DFT-r2SCAN predicts that the (001) surface of FeCoSi2 (P21) has a specific surface energy of 2.18 J m-2.